B2 PdAl [Pm3̄m] (+1.12% shear deformation between [110] and [001]) was studied in MACE-MPA-0 (machine-learned potential) (remark: without LO-TO splitting), where its highest phonon wavenumber at q = 0 (without LO–TO splitting) equals 218 cm⁻¹.

half-Heusler ZrNiGe [F-43m] (+3% biaxial strain in the (001) plane, other dimensions held) was studied in PET-OMat-S (machine-learned potential) (remark: without LO-TO splitting), where its highest phonon wavenumber at q = 0 (without LO–TO splitting) equals 225 cm⁻¹.

orthorhombic MnAlSn [Pnma] was studied in r2SCAN (remark: without LO-TO splitting), where its highest phonon wavenumber at q = 0 (without LO–TO splitting) equals 384 cm⁻¹.

monoclinic Ca₄Pt [P2/m] was studied in HSE06 (remark: without LO-TO splitting), where its highest phonon wavenumber at q = 0 (without LO–TO splitting) equals 198 cm⁻¹.

Within PBEsol, Pb3GeSe4 [P4/mmm] (on the lattice of Pb3SnSe4) (remark: without LO-TO splitting) is found to have a highest phonon wavenumber at q = 0 (without LO–TO splitting) of 152 cm⁻¹.

Within PBEsol, HfTi4NbN6 [P4/mmm] (remark: without LO-TO splitting) is found to have a highest phonon wavenumber at q = 0 (without LO–TO splitting) of 622 cm⁻¹.

VIn2F4 [I4/mmm] was studied in PBEsol (remark: without LO-TO splitting), where its highest phonon wavenumber at q = 0 (without LO–TO splitting) equals 522 cm⁻¹.

Within PET-OMAD-S (machine-learned potential), orthorhombic Ti₂NbIr [Ama2] (remark: without LO-TO splitting) is found to have a highest phonon wavenumber at q = 0 (without LO–TO splitting) of 306 cm⁻¹.

Within PBEsol, trigonal CdPbTeO₆ [P312] (remark: without LO-TO splitting) is found to have a highest phonon wavenumber at q = 0 (without LO–TO splitting) of 641 cm⁻¹.

tetragonal TaCuZn₂ [P4/mmm] was studied in HSE06 (remark: without LO-TO splitting), where its highest phonon wavenumber at q = 0 (without LO–TO splitting) equals 213 cm⁻¹.

rhombohedral InGa₂AlO₆ [R3̄] ((0001) biaxial strain, ε_∥ = +1.5%, ε_⊥ = 0) was studied in r²SCAN+D3(BJ)-ATM (remark: without LO-TO splitting), where its highest phonon wavenumber at q = 0 (without LO–TO splitting) equals 674 cm⁻¹.

ZrRu2Sn [Fm-3m] (-0.5% biaxial strain in the (001) plane) was studied in rev-vdW-DF2 (remark: without LO-TO splitting), where its highest phonon wavenumber at q = 0 (without LO–TO splitting) equals 206 cm⁻¹.